Computed values

When Ca<sub>2</sub>AlTaO<sub>6</sub> (calcium aluminum tantalum oxide) (P2<sub>1</sub>/c, No. 14) is calculated with HSE06, the calculated energy band gap is 5.9 eV.
We ran r2SCAN on Zr<sub>2</sub>Nb<sub>2</sub>Zn intermetallic (P4/mmm, No. 123) and found that its calculated energy band gap is 0.0 eV.
When AlHf<sub>6</sub>O<sub>9</sub>N<sub>3</sub> (R3, No. 146) is calculated with HSE06, the calculated energy band gap is 4.5 eV.
When CuAgAsP<sub>3</sub> (P2<sub>1</sub>, No. 4) is calculated with HSE06, the calculated energy band gap is 1.3 eV.